{"compound": "amorphous SiO2 with a surface Si-CH3 density of 4.1 nm⁻²", "system": "F atom (bonded to Si of the surface) of reacted F2 (split into F (on Si) and CH3F (with CH3 from the slab, with no bond to the surface)), coverage 0.69 × 10¹⁴ cm⁻²", "method": "PBEsol ΔSCF on r2SCAN+rVV10 geometries", "remark": "not checked against measurements; one small patch, and a learned potential made the glass; other products may be lower", "F 1s CLS vs. F-bonded F in gas-phase F2 [eV]": -5.25}
{"compound": "hydroxylated α-Al2O3(0001) surface with 15.3 bridging OH groups per nm²", "system": "F atom (bonded to Ti; accepting 2 H bonds from O; one of 2 alike) of intact adsorbed TiF4, coverage 0.73 × 10¹⁴ cm⁻²", "method": "HSE06 ΔSCF on r2SCAN+rVV10 geometries", "remark": "not checked against measurements", "F 1s binding energy shift relative to F bonded to Ti in gas-phase TiF4 [eV]": -3.77}
{"compound": "monoclinic HfO2", "space_group": "P21/c", "system": "F on O's site next to F on O's site, charge 0, on the O site with 3 Hf at 2.04 to 2.14 Å, atom: F with 3 Hf at 2.15 to 2.58 Å, 1 F at 2.27 Å and 5 O at 2.50 to 2.72 Å, part of the defect", "method": "r2SCAN ΔSCF", "remark": "such values missed their lab check, which had only other elements", "F 1s binding energy minus that of fluorine substituting for oxygen in charge state +1 [eV]": -0.95, "initial-state contribution to the F 1s core-level shift relative to substitutional F on the O site in charge state +1 [eV]": -0.85, "core-hole screening contribution to the F 1s binding-energy shift with respect to substitutional F_O with charge +1 [eV]": -0.10}
{"compound": "Si(100)-(2×1) with one OH and one H coadsorbed on each dimer in a non-alternating arrangement along the row", "system": "F atom (in C4F5; bonded to C; F-C 1.36 Å) of reacted hexafluorobutadiene (split into C4F5 (on Si) and F (on Si)), coverage 0.85 × 10¹⁴ cm⁻²", "method": "r2SCAN ΔSCF on r2SCAN+rVV10 geometries", "remark": "not checked against measurements; other products may be lower", "F 1s core-level shift relative to F bonded to C in gas-phase C4F6 (heavy-atom neighbor at 1.35 Å) [eV]": -1.96, "initial-state part of the F 1s shift (relative to F bonded to C in gaseous C4F6, 1.35 Å from its heavy neighbour) [eV]": -0.31, "final-state (screening) part of the F 1s shift (relative to F bonded to C in gaseous C4F6, 1.35 Å from its heavy neighbour) [eV]": -1.65}